{"compound": "Ni on S's site in free-standing monolayer 2H-WS2", "method": "rev-vdW-DF2", "remark": "not checked against measurements", "formation energy when neutral (from fcc Ni and α-S) [eV]": 3.39}
{"compound": "substitutional defect I_Te in an unsupported 2H-MoTe2 sheet one monolayer thick", "method": "HSE06", "remark": "not checked against measurements", "neutral-defect formation energy with μ_I and μ_Te from solid I and solid Te [eV]": 1.15}
{"compound": "(Nb_MoV_S) pair in suspended monolayer 2H-MoS2", "method": "rev-vdW-DF2", "remark": "a lower bound, as the guest's own compounds aren't counted; not checked against measurements", "neutral defect formation energy (Mo-rich, Nb from bcc Nb) [eV]": 1.13, "neutral defect formation energy (S-rich, Nb from bcc Nb) [eV]": -0.21}
{"compound": "N on Se's site in free-standing monolayer WSe2 (2H) under 2% biaxial compression", "method": "rev-vdW-DF2", "remark": "a lower bound, as the guest's own compounds aren't counted; not checked against measurements", "E_f (q = 0, W-rich, μ_N from N2 gas) [eV]": 0.12, "E_f (q = 0, Se-rich, μ_N from N2 gas) [eV]": 0.84}
{"compound": "O on Se's site beside a vacancy of Se across the layer in free-standing monolayer 2H-MoSe2", "method": "rev-vdW-DF2", "remark": "a lower bound, as the guest's own compounds aren't counted; not checked against measurements", "E_f (q = 0, Mo-rich, μ_O from O2 gas) [eV]": -1.06, "E_f (q = 0, Se-rich, μ_O from O2 gas) [eV]": 0.78}